Computed values

Formula, Space group, Theory, Energy of formation [eV/atom]
Zn₃MgCd₄Te₈, "I4̄m2, no. 119", PET-OMAD-S+D3(BJ) (machine-learned potential), -0.34
BiSbTe₃, "P2/m, no. 10", PBE+D3(BJ), -0.18